Within r2SCAN shifted to the HSE06 gap, Li$_{2}$CdO$_{2}$ [P$\bar{3}$m1] is found to have a refractive index at long wavelengths of 1.90, an electronic permittivity of 3.60, a refractive index at 589 nm of 1.94, a birefringence at long wavelengths of 0.031, a birefringence at 589 nm of 0.035 and a Abbe number of 28.
La4MgZn2Ga [R-3m] was studied in r2SCAN, where its states at the Fermi level per eV per atom of its element (La 5d) equals 1.46, its states at the Fermi level per eV per atom of its element (La 4f) equals 0.16, its states at the Fermi level per eV per atom of its element (Zn 3d) equals 0.014, its states at the Fermi level per eV per atom of its element (Ga 4s) equals 0.027 and its states at the Fermi level per eV per atom of its element (Ga 4p) equals 0.77.
Sr4Pd5PtP6 [Immm] was studied in r2SCAN, where its resistivity times mean free path along worst axis equals 74.7 ×10⁻¹⁶ Ω m².
Within r2SCAN, CuGaSn [F-43m] is found to have a bulk modulus of 81 GPa.